## HfO4Zr (Pc), cobalt substituting for hafnium, polar orthorhombic phase, Hf and Zr in alternate (001) planes, charge +1, spin 1, about C1 symmetry, nucleus: Zr with 7 O at 2.08 to 2.29 Å, 3.63 Å from the atom with the most spin
HSE06 results
remark: hardly checked against measurements for such a metal; a lower, rearranged state exists; the ground state is unsure; the isotropic part is numerically unsure by about 3 MHz; the isotropic part lacks core polarization
zirconium-91 principal hyperfine coupling (smallest in magnitude): -1.76 MHz
A(⁹¹Zr) principal value (middle in magnitude): -1.91 MHz
zirconium-91 principal hyperfine coupling (largest in magnitude): -3.57 MHz